InAl2BP4 (space group Pm, No. 6), Sn_P center (site 4 of 4), 1 in 16 by r2SCAN+rVV10 (remark: doubtful) -> total magnetic moment per cell 0.497 μB, largest local magnetic moment (spin contribution) 0.078 μB
NaH3O2 (space group Pbca, No. 61), nanosheet, 2 layers by HISS -> ionization potential (IP) 7.3 eV
Li3WO3F3 (space group R3, No. 146) by PET-MAD-S 1.6 (machine-learned potential) -> Hill shear modulus 38.17 GPa, aggregate Young's modulus Y (VRH) 96.10 GPa, C11 125.2 GPa, C12 41.41 GPa, C13 32.19 GPa, C33 135.7 GPa
(11-20) SrMgZn2Ge2 surface (space group P-3m1, No. 164), 10.7 Å film by GAM (remark: doubtful: it includes the strain energy of another functional's geometry) -> surface energy γ 0.5 J m-2
Sc6ReO12 (space group R-3, No. 148) by HSE06 -> atomic volume 11 Å³ per atom
Sc2RuSn, (110)-cut slab, about 9 Å thick (on the ordered crystal's own axes), with Fe for the outermost Ru by r2SCAN (remark: doubtful) -> work function 3.8 eV
Sr4Ni4Sn7Si (space group Cm, No. 8) by PBEsol -> D_calc 6.526 g/cm^3, average nearest-neighbour interatomic distance 2.690 Å, lattice constant a 9.093 Å, unit-cell edge length b 8.873 Å, unit-cell edge length c 9.388 Å, β angle of the conventional unit cell 104.0 degrees
Ru5Co3Ge2Si6 (space group P4mm, No. 99) by r2SCAN (remark: doubtful) -> formation energy from the elements -0.4 eV/atom
Ba4In2O (space group I41/amd, No. 141) by HISS -> density of states within about 0.4 eV of the Fermi energy 0.151 states/eV per atom
(110) InAlP2 surface (space group I-42d, No. 122), 6.0 Å film by WC (remark: doubtful: it includes the strain energy of another functional's geometry) -> surface energy γ 0.9 J m-2
CsMnVCl6 (space group P312, No. 149) by PBEsol -> density of states within about 0.2 eV of the Fermi energy 0.772 states/eV per atom, spin polarization near the Fermi level 100 %, Hill shear modulus 7.89 GPa, aggregate Young's modulus Y (VRH) 20.81 GPa, C11 36.50 GPa, C12 15.18 GPa
(10-10) MgCdZnSe3 surface (space group P63mc, No. 186), 10.8 Å film by PBEsol -> computed minimum direct band gap 1.560 eV
(001) CaGa2Al surface (space group Pnma, No. 62), 11.2 Å film by BEEF-vdW -> density of states within about 0.2 eV of the Fermi energy 0.332 states/eV per atom
Hf6ZnSn2 (space group P-62m) by HISS -> computed electronic band gap 0.0 eV
aluminum monotelluride (space group C2/m, No. 12), nanosheet, 1 layer by rev-vdW-DF2 -> electron affinity 3.3 eV
(10-10) Y3PtZn3Si2 surface (space group P-62m, No. 189), 17.6 Å film by r2SCAN -> surface energy γ 1.5 J m-2